crystal  space group  case  theory  remark  energy of substitution [eV]
TiMo2VS8  P3m1  P substituting for S (site 2 of 8), 1 in 24  r2SCAN  doubtful: it includes the strain energy of another functional's geometry  2.05
BaZnAl3  I4mm, tetragonal  Ge(Al) center (5-fold site), 1-in-15 replacement  PET-OMat-S (machine-learned potential)  -  -0.47
ZrTa2Si2  P4/mbm, tetragonal  W(Zr) center, 1-in-6 replacement  r2SCAN  -  1.64
Cu2HfS2Se  P-1, triclinic  P(Se) center, 1-in-4 replacement  LDA  doubtful: it includes the strain energy of another functional's geometry  0.87
C54 TiSi2  Fddd  Bi substituting for Ti, 1 in 12  PET-OMat-S (machine-learned potential)  -  5.85
AgCuAsO4  I-4, tetragonal  Pb(Ag) center, 1-in-4 replacement  mBEEF  doubtful: it includes the strain energy of another functional's geometry  -1.33
CoMn2TiO6  R3  Sn substituting for Mn (site 1 of 2), 1 in 8  r2SCAN  doubtful: two programs disagree under PBEsol  1.35
Sr3MgN  Pm-3m, cubic  O(N) center, 1-in-8 replacement  MACE-MPA-0 (machine-learned potential)  -  -3.95
Al6C3N2  R-3m, rhombohedral  H(C) center (4-fold site), 1-in-9 replacement  r2SCAN  doubtful  2.51
Y2Cu3Zn4Al  P-4m2, tetragonal  Si(Al) center, 1-in-4 replacement  PBEsol  -  -0.10
Sb2SSeTe  -  Pb substituting for Sb (site 4 of 6) in a sheet, 1 in 18  SCAN+rVV10  doubtful: it includes the strain energy of another functional's geometry  -0.01
ScZrTi2P2  I4mm, tetragonal  Cl(P) center (next to 4 Sc, 4 Ti and 1 Zr), 1-in-10 replacement  HSE06  -  1.95
CuSnBi  F-43m, cubic  Sb(Sn) center, 1-in-8 replacement  mBEEF  doubtful: it includes the strain energy of another functional's geometry  0.17
LaIr2B2N  I4/mmm  Pb substituting for Ir, 1 in 10  BEEF-vdW  -  4.59
TlHCl2  P21/m, monoclinic  Pb(Tl) center, 1-in-8 replacement  r2SCAN+rVV10  doubtful  1.31
AgZn2GaSe4  Pm  P substituting for Se (next to 1 Ga and 3 Zn), 1 in 16  PBEsol  -  0.87